DFT results

Compound  Space group  System  Method  Remark  Result
TaRu3  -  (0001) thin film, ~9 Å thick  DFT (PBEsol)  -  mean density of states in a window of roughly ±0.2 eV centred on E_F 0.899 states/eV per atom
CaMgGa2Al  -  (100) film, about 11 Å thick, with In for the outermost Al  HSE06 hybrid DFT  -  mean density of states in a window of roughly ±0.2 eV centred on E_F 0.327 states/eV per atom
PtNb2S6  C2/m  -  TM  -  mean density of states in a window of roughly ±0.2 eV centred on E_F 0.145 states/eV per atom
Ti5Fe4Rh  P4/mmm  (110) surface, 6.2 Å film  DFT (PBEsol)  -  mean density of states in a window of roughly ±0.2 eV centred on E_F 0.939 states/eV per atom; max. atomic spin moment m_s 0.970 μ_B
(110) Pd2AgGa surface  P4/mmm, No. 123  4.1 Å slab  HSE06 hybrid DFT  doubtful  mean density of states in a window of roughly ±0.2 eV centred on E_F 0.442 states/eV per atom
(010) Zr2FeSi2 surface  C2/m, No. 12  3.9 Å slab  HSE06 hybrid DFT  -  mean density of states in a window of roughly ±0.2 eV centred on E_F 0.528 states/eV per atom
(100) Rh2Pd surface  I4/mmm, No. 139  6.7 Å slab  r2SCAN+SOC  -  mean density of states in a window of roughly ±0.2 eV centred on E_F 1.958 states/eV per atom
CeCoGe3  I4mm, No. 107  -  PBEsol+SOC  -  mean density of states in a window of roughly ±0.2 eV centred on E_F 1.468 states/eV per atom
La2Fe3  P-3m1  (10-10) surface, 10.5 Å film  MS-PBEl  -  mean density of states in a window of roughly ±0.2 eV centred on E_F 0.788 states/eV per atom; spin polarization ratio near the Fermi energy 19.30 %; max. atomic spin moment m_s 2.103 μ_B
(11-20) AgAl6 surface  R-3m, No. 166  7.2 Å slab  r2SCAN meta-GGA  -  mean density of states in a window of roughly ±0.2 eV centred on E_F 0.361 states/eV per atom
(11-20) Rb4PtAs2 surface  R-3m, No. 166  8.7 Å slab  HSE06 hybrid DFT  -  mean density of states in a window of roughly ±0.2 eV centred on E_F 0.624 states/eV per atom
ScHfIrCu  F-43m  -  DFT (PBEsol)  -  mean density of states in a window of roughly ±0.2 eV centred on E_F 0.686 states/eV per atom; mean Fermi velocity ⟨v_F⟩ 4.009 10⁵ m/s; modulus of rigidity (Hill average) 51.42 GPa; Young's modulus E in the Hill approximation 139.4 GPa; single-crystal elastic constant C11 203.9 GPa; single-crystal elastic constant C12 138.6 GPa
NbPt3Al2  P4/mmm, No. 123  -  r2SCAN+SOC  -  mean density of states in a window of roughly ±0.2 eV centred on E_F 0.466 states/eV per atom
Au4ZnGe  Fddd  (010) surface, 4.5 Å film  vdW-DF2  -  mean density of states in a window of roughly ±0.2 eV centred on E_F 0.443 states/eV per atom
Co4Cu  R-3m, No. 166  -  MS-B86bl  -  mean density of states in a window of roughly ±0.2 eV centred on E_F 0.668 states/eV per atom; spin polarization ratio near the Fermi energy -57.16 %; max. atomic spin moment m_s 1.793 μ_B
(110) Hf2PdAu3 surface  P4mm, No. 99  9.9 Å slab  HSE06 hybrid DFT  -  mean density of states in a window of roughly ±0.2 eV centred on E_F 0.379 states/eV per atom
CmAs  Fm-3m, No. 225  -  HISS  -  mean density of states in a window of roughly ±0.2 eV centred on E_F 0.062 states/eV per atom; spin polarization ratio near the Fermi energy 86.16 %; max. atomic spin moment m_s 6.838 μ_B
(100) LaPtAuSi2 surface  P4/nmm, No. 129  12.9 Å slab  AM05  -  mean density of states in a window of roughly ±0.2 eV centred on E_F 0.484 states/eV per atom
SrLa2  P-3m1  -  OFR2  -  mean density of states in a window of roughly ±0.2 eV centred on E_F 1.509 states/eV per atom; mean Fermi velocity ⟨v_F⟩ 2.262 10⁵ m/s
AsTe2  -  (0001) thin film, ca. 11 Å thick, outermost tellurium exchanged for sulfur  HSE06 hybrid DFT  doubtful  mean density of states in a window of roughly ±0.2 eV centred on E_F 0.362 states/eV per atom
AuCu2In4  -  (100) thin film, roughly 11 angstroms thick, using the ordered phase's crystallographic axes, outermost indium atoms replaced by cadmium  optB88-vdW  -  mean density of states in a window of roughly ±0.2 eV centred on E_F 0.418 states/eV per atom
(10-10) BaPt3 surface  R-3m, No. 166  7.9 Å slab  vdW-DF3-opt1  doubtful  mean density of states in a window of roughly ±0.2 eV centred on E_F 0.824 states/eV per atom
Ti5MnPt6  Immm  (001) surface, 11.8 Å film  r2SCAN meta-GGA  doubtful  mean density of states in a window of roughly ±0.2 eV centred on E_F 0.803 states/eV per atom; spin polarization ratio near the Fermi energy -4.62 %; max. atomic spin moment m_s 4.050 μ_B
Sc2Ti2Sn2O  I4/mmm  (100) surface, 8.2 Å film  DFT-LDA  -  mean density of states in a window of roughly ±0.2 eV centred on E_F 1.209 states/eV per atom
(10-10) MoCo5 surface  P-62m, No. 189  7.5 Å slab  HSE06 hybrid DFT  -  mean density of states in a window of roughly ±0.2 eV centred on E_F 0.293 states/eV per atom; spin polarization ratio near the Fermi energy 11.71 %; max. atomic spin moment m_s 2.126 μ_B
TaSiP  P4/nmm  -  HISS  -  mean density of states in a window of roughly ±0.2 eV centred on E_F 0.165 states/eV per atom
Pd2Au2AgCu2  C2/m  (001) surface, 17.7 Å film  r2SCAN+SOC  -  mean density of states in a window of roughly ±0.2 eV centred on E_F 0.290 states/eV per atom
(10-10) Ti5Ta surface  P-62m, No. 189  4.3 Å slab  DFT (PBEsol)  -  mean density of states in a window of roughly ±0.2 eV centred on E_F 2.258 states/eV per atom
MgLaPt  P4/nmm  -  DFT (PBEsol)  -  mean density of states in a window of roughly ±0.2 eV centred on E_F 0.659 states/eV per atom; modulus of rigidity (Hill average) 17.49 GPa; Young's modulus E in the Hill approximation 48.83 GPa; single-crystal elastic constant C11 100.3 GPa; single-crystal elastic constant C12 72.83 GPa; single-crystal elastic constant C13 67.84 GPa
(100) PbCdSnTe3 surface  Imm2, No. 44  6.6 Å slab  r2SCAN meta-GGA  doubtful  mean density of states in a window of roughly ±0.2 eV centred on E_F 0.280 states/eV per atom
Sc4SbTe3  I4/mmm  -  HSE06 hybrid DFT  -  mean density of states in a window of roughly ±0.2 eV centred on E_F 0.495 states/eV per atom
(010) Nb2WRuO8 surface  Cmmm, No. 65  10.3 Å slab  DFT (PBEsol)  -  mean density of states in a window of roughly ±0.2 eV centred on E_F 0.627 states/eV per atom